Simulation summary

Na3LiCr2S6 (space group C2/m) was studied in r2SCAN, where its total magnetic moment per atom equals 0.33 μB per atom.
Ba4AlGe3 (space group Pmm2) was studied in r2SCAN, where its total magnetic moment per atom equals 0.09 μB per atom.
SnCoLa (space group No. 12) was studied in r2SCAN, where its total magnetic moment per atom equals 0.00 μB per atom.
Within r2SCAN, Sc2Y2Si2O (space group No. 139) is found to have a total magnetic moment per atom of 0.23 μB per atom.